First-principles data

1. Cl₂Pb₃Si (C2/m): DFT-HSE06 ω_max(Γ) of the simulation cell 308.6 1/cm